Calculated properties

GGA-PBEsol run on Ho2MgTiO6 (space group P21/m) finished: calculated density = 7.48 g/cm3
PBEsol, for the best-conducting or the mean polarisation run on Mg2PdAl (space group P6_3/mmc, no. 194), wavelength: 532, thickness: 10 finished: energy ħω_pl of the lowest plasma resonance (highest-conductivity or mean polarisation) = 13.85 eV
r²SCAN run on LaAu2In2 (space group I4/mmm, no. 139) finished: net magnetization = 0.00 μ_B/atom
r²SCAN run on δ-yttrium(III) sulfide finished: r2SCAN electronic dielectric constant = 5.96
r2SCAN+rVV10 run on hexagonal antiperovskite Ba3BiN finished: calculated density = 6.30 g/cm3, atomization energy per atom = 3.89 eV atom⁻¹
r²SCAN run on TaNb3B4O16 (space group P-4m2, no. 115), temperature: 300, grain: 20 finished: largest principal value of the r2SCAN BTE lattice thermal conductivity tensor at 300 K = 41.74 W/(m·K), Tr(κ_L)/3 of the isotopically pure material at 300 K (BTE, r2SCAN functional) = 34.87 W/(m·K), 4-phonon to total scattering rate ratio for heat-carrying modes (phonon BTE, r2SCAN, 300 K) = 3 %, Λ at κ_cum/κ_L = 0.5 (r2SCAN phonon BTE, 300 K) = 157.1 nm
a learned potential, harmonic, on a structure that the potential relaxed and DFT didn't run on KLiCdO2 (space group Pnma) finished: lowest Γ-point optical phonon frequency from a machine-learned potential (negative if imaginary) = 47 cm⁻¹, MLIP highest zone-center phonon frequency without the non-analytical correction = 562 cm⁻¹, lowest cell-doubling zone-boundary phonon frequency (MLIP, imaginary modes shown as negative) = 3 cm⁻¹, most negative phonon frequency (MLIP, 0 if no imaginary modes) = 0 cm⁻¹, phonon ω_max (MLIP) = 614 cm⁻¹, ⟨ω_ph⟩ (ML potential) = 269 cm⁻¹
r2SCAN+rVV10 run on Na3SbS3 (space group R3c) finished: volume per atom = 22.7 Å^3/atom
r²SCAN run on WMnP2 (space group P6_3/mmc, no. 194) finished: energy relative to competing phases = -23 meV per atom, electronic density of states at the Fermi level N(E_F) = 0.43 per eV per atom
r²SCAN run on Ba2AgAuPb6 (space group Amm2, no. 38) finished: ΔH_f = -0.43 eV atom⁻¹
r²SCAN run on Cs3BaHTe2 (space group I4mm, no. 107) finished: calculated E_gap = 2.28 eV
r²SCAN run on Ba2BiTaO6 (space group R-3) finished: calculated density = 8.00 g/cm3, energy relative to competing phases = 10 meV per atom, atomization energy per atom = 5.91 eV atom⁻¹
r²SCAN run on LiAlTeCl2 (space group Pmn21) finished: volume per atom = 27.9 Å^3/atom
r²SCAN run on SrGa7 (space group P4/mmm) finished: volume per atom = 20.4 Å^3/atom
phonons alone in PBEsol, at 300 K run on Zr2ReIn (space group P4/mmm, no. 123) finished: electron λ_mfp(300 K) = 11.9 nm
r²SCAN run on YTiSi3 (space group P6_3/mmc, no. 194) finished: r2SCAN electron-phonon resistivity at 300 K in the lowest-resistivity direction = 23.98 uOhm cm, ratio of the largest to the smallest principal resistivity calculated with r2SCAN = 1.03, Ziman resistivity ρ_e-ph at T = 77 K (r²SCAN) = 2.61 uOhm cm, phonon-limited temperature coefficient of resistivity α (r2SCAN, 300 K) = 0.40 % per K, r2SCAN Drude scattering time τ at 300 K = 19.4 fs, Drude plasma frequency calculated with r2SCAN = 3.21 eV
r²SCAN run on LuRhF6 (space group R-3) finished: calculated density = 5.70 g/cm3, energy relative to competing phases = 56 meV per atom, atomization energy per atom = 4.93 eV atom⁻¹
phonons alone in PBEsol, at 300 K run on HfCuGe2 (space group P4/nmm) finished: electron λ_mfp(300 K) = 7.4 nm
GGA-PBEsol run on PtAsS (space group P213) finished: ΔH_f = -0.44 eV atom⁻¹
r2SCAN+rVV10 run on CuAlI2Cl4 (space group I-42m) (remark: the magnetic order is undecided) finished: site magnetic moment (max.) = 0.08 μ_B, saturation magnetization = 0.01 T, Fermi-level spin polarization magnitude = 58 %, energetic preference for ferromagnetism over the lowest-lying alternative ordering = 1 meV per magnetic atom
r2SCAN+rVV10 run on KSrRhH6 (space group F-43m, no. 216) finished: volume per atom = 12.6 Å^3/atom
GGA-PBEsol run on MgRh2Ga (space group Fm-3m) finished: electron-phonon resistivity at 300 K along the direction of highest conductivity = 3.56 uOhm cm, ρ_max/ρ_min over crystal directions = 1.00, resistivity due to phonon scattering at 77 K, calculated with Ziman's formula = 0.53 uOhm cm, phonon-limited temperature coefficient of resistivity α (300 K) = 0.37 % per K, electron mean free time in the Drude model at 300 K = 39.5 fs, plasma frequency (PBEsol) = 5.91 eV
r²SCAN run on Li2Hg3 (space group P4/mbm, no. 127) finished: volume per atom = 19.7 Å^3/atom
r²SCAN run on SnS8F2 (space group P1) finished: ΔH_f = -0.58 eV atom⁻¹
r²SCAN run on ScCu2Si2 (space group I4/mmm) finished: intrinsic resistivity at 300 K = 9.9 uOhm cm
r²SCAN run on Cu3AuB4Se8 (space group P-4, no. 81) finished: ε_∞ = 9.36
HSE run on K2PtTe2 (space group Immm) finished: calculated smallest valence-to-conduction band separation at the same k-point = 2.19 eV
r2SCAN+rVV10 run on Na3(BF4)F2 (space group I-4) finished: ΔH_f = -3.05 eV atom⁻¹
r²SCAN run on Bi2InSe4I (space group R3m) finished: volume per atom = 32.8 Å^3/atom
r2SCAN+rVV10 run on SrPtI6 (space group C2/c, no. 15) finished: ΔH_f = -0.82 eV atom⁻¹
r²SCAN run on DyThN2 (space group R-3m, no. 166) finished: ΔH_f = -1.83 eV atom⁻¹
r²SCAN run on ZnInGeN3 (space group P21) finished: net magnetization = 0.00 μ_B/atom